Simulation summary

[r2SCAN+U] Ta₃W(PO₄)₆ (space group R3, No. 146): average Bader volume per Ta atom = 8.9 Å³, average Bader volume per W atom = 13.4 Å³, average Bader volume per P atom = 2.8 Å³, average Bader volume per O atom = 16.4 Å³
[DFT (r2SCAN)] La₄RhPtAu₂ (space group P2/m, No. 10): average Bader volume per La atom = 22.9 Å³, average Bader volume per Rh atom = 30.9 Å³, average Bader volume per Pt atom = 33.0 Å³, average Bader volume per Au atom = 34.8 Å³
[r2SCAN+U] KLi₃Cu₄F₁₂ (space group C2/m, No. 12): average Bader volume per K atom = 15.5 Å³, average Bader volume per Li atom = 3.4 Å³, average Bader volume per Cu atom = 8.8 Å³, average Bader volume per F atom = 13.2 Å³
[DFT (r2SCAN)] AcAg₂O₄ (space group C2/c, No. 15): average Bader volume per Ag atom = 15.1 Å³, average Bader volume per Ac atom = 20.6 Å³, average Bader volume per O atom = 12.7 Å³